[r2SCAN+rVV10] CoNi3Te8V4 [Pm, no. 6]: formation energy = -0.38 eV per atom
[DFT-r2SCAN] CaFeAl2 [Cmcm]: density = 3.19 g/cm³, energy above competing phases = 166 meV/atom, cohesive energy = 3.61 eV/atom, states at Fermi level = 0.52 per eV per atom
[r2SCAN+U+rVV10] FeGeF7 [P21/c]: density = 3.79 g/cm³, energy above competing phases = 15 meV/atom
[DFT-r2SCAN] Cu2Mn3Te4 [Pna2_1, no. 33]: volume = 24.7 Å³ per atom
[DFT-r2SCAN] (0001) B16Co7Sc12 surface [P6/mmm, no. 191]: surface energy = 1.87 J/m²
[DFT-r2SCAN] (11-22) BBeNb surface [P-6m2, no. 187]: work function = 4.32 eV
[DFT-r2SCAN] Fe6O19Ta4 [P-31m, no. 162]: bulk modulus = 109 GPa
[DFT-r2SCAN] dicalcium stannide [P4/nmm, no. 129]: calculated least direct gap = 0.51 eV; vs observed: Ca2Sn (Pnma): band gap = 0.9 eV (298 K, from conductivity slope or optical absorption edge, not stated which)
[r2SCAN+rVV10] CdSnAs [R-3m]: volume = 28.9 Å³ per atom
[DFT-r2SCAN] CRu4 [P-3m1, no. 164]: density = 11.46 g/cm³, energy above competing phases = 129 meV/atom, cohesive energy = 6.43 eV/atom, states at Fermi level = 0.64 per eV per atom
[DFT-r2SCAN] ZnMo2O7 [P1]: volume = 12.9 Å³ per atom
[r2SCAN+rVV10] AsHfMg2 [P3, no. 143]: magnetic moment = 0.00 μB per atom
[DFT-r2SCAN] Lu2O5Zn2 [C2/c, no. 15]: calculated band gap = 2.74 eV
[DFT-HSE06] CoTi2WN5 [Cm]: formation energy = -0.87 eV per atom
[DFT-r2SCAN] SrRh2Ge4 [P4/mmm]: density = 6.75 g/cm³, energy above competing phases = 232 meV/atom, cohesive energy = 4.40 eV/atom, states at Fermi level = 0.36 per eV per atom
[DFT-HSE06] Be3MgO4 [Pmn2_1, no. 31]: magnetic moment = 0.00 μB per atom
[DFT-r2SCAN] B16BeMn3 [P2/m, no. 10] (remark: the magnetic order is undecided): largest atomic moment = 0.78 μB, magnetisation = 0.00 T, size of the spin polarisation at Fermi level = 0.00 %, lead of parallel spins over the best other order = -2 meV per magnetic atom
[r2SCAN+rVV10] Al3Bi4Ta3 [I-43d, no. 220]: volume = 24.4 Å³ per atom
[r2SCAN+rVV10] In5S4Sc [P2/m, no. 10]: volume = 25.6 Å³ per atom
[r2SCAN+rVV10] CuZnCoFeS4 [I-4]: volume = 18.2 Å³ per atom
[r2SCAN+U+rVV10] Y2CoSnO6 [P21/m]: largest atomic moment = 2.60 μB, magnetisation = 0.00 T, lead of parallel spins over the best other order = -12 meV per magnetic atom
[DFT-r2SCAN] Ag5Al [Cmmm, no. 65], spin polarisation off: formation energy = -0.02 eV per atom
[r2SCAN+U] F4FePd [P-3, no. 147] (remark: the magnetic order is undecided): magnetic moment = 0.27 μB per atom
[DFT-r2SCAN] LiBeSc5V2N8 [P2/m]: largest atomic moment = 1.43 μB, magnetisation = 0.00 T, lead of parallel spins over the best other order = -101 meV per magnetic atom
[DFT-r2SCAN] P3N5 [P21/c]: formation energy = -0.40 eV per atom; vs observed: P3N5 (phase not stated): formation enthalpy = -71.4 kcal/mol (relative to white phosphorus)
[DFT-r2SCAN] MoY [R-3m, no. 166]: formation energy = 0.31 eV per atom
[DFT-r2SCAN] (01-12) MnO3Tc surface [R3c, no. 161] (remark: may be polar): surface energy = 1.35 J/m²
[r2SCAN+rVV10] AlP4Ti3 [P3m1, no. 156]: density = 3.72 g/cm³, energy above competing phases = 86 meV/atom, cohesive energy = 5.18 eV/atom, states at Fermi level = 0.35 per eV per atom
[r2SCAN+rVV10] MgCoCuZn2As3 [C2/m]: density = 6.34 g/cm³, energy above competing phases = 73 meV/atom, cohesive energy = 3.21 eV/atom, states at Fermi level = 0.24 per eV per atom
[r2SCAN+U] vanadium(III) oxyfluoride [Pmn2_1, no. 31]: largest atomic moment = 1.54 μB, magnetisation = 0.71 T, lead of parallel spins over the best other order = 22 meV per magnetic atom
[DFT-r2SCAN] perovskite calcium metaplumbate: formation energy = -1.94 eV per atom
[r2SCAN+rVV10] HgNiSe2 [I4/mcm, no. 140]: volume = 21.7 Å³ per atom